crystal & theory & remark & result \\
\hline
the reaction SiHN(C(CH3)(NCH(CH3)2))(CH(CH3)2)* → SiN(C(CH3)(NCH(CH3)2))(CH(CH3)2)* + H* on Co/Si-terminated CoSi2(110) & rev-vdW-DF2 & the saddle has no imaginary mode on a rigid slab; the surface itself rearranges & TS Si···H distance (bond cleavage) 2.00 Å; net charge on the adsorbate at the saddle point (Bader partitioning) -0.50 e; zero-point energy contribution to the forward activation barrier -0.06 eV \\
the reaction SiH4* + F* → SiH3* + HF* on Si-terminated hexagonal MoSi2(10-11) & rev-vdW-DF2 & - & TS Si···H distance (bond cleavage) 1.94 Å; H···F distance in the TS geometry (bond making) 1.16 Å; magnitude of the TS imaginary frequency with the slab atoms held fixed 672 1/cm; net charge on the adsorbate at the saddle point (Bader partitioning) -0.36 e; zero-point energy contribution to the forward activation barrier -0.09 eV \\